Calculated properties

| Formula | Symmetry | Case | Functional | Result |
|---|---|---|---|---|
| cubic diamond (carbon) | - | substitutional Ni dopant (NiC), charge +1, spin 1/2, about C2v symmetry, nucleus: C with 4 C at 1.53 to 1.55 Å, 3.84 Å from the atom with the most spin, mean of 4 alike | PBEsol on HSE06 geometries | ¹³C isotropic hyperfine parameter a_iso 10.1 MHz; axial component b of the carbon-13 hyperfine tensor (A∥ = a + 2b) 2.03 MHz; net spin within the atom's Voronoi cell 0.014 electrons |
| 4H-SiC | P63mc | Be on Si's site next to N on C's site, 4H polytype, charge 0, spin 1/2, on the hexagonal site of C and the hexagonal site of Si, about Cs symmetry, nucleus: C with 3 Si at 1.86 Å, with the most spin | HSE06 | ¹³C isotropic hyperfine parameter a_iso 62.3 MHz; axial component b of the carbon-13 hyperfine tensor (A∥ = a + 2b) 47.9 MHz; net spin within the atom's Voronoi cell 0.519 electrons; s-orbital spin population in the atom's PAW sphere 0.018 electrons; integrated p spin density inside the atomic PAW sphere 0.271 electrons |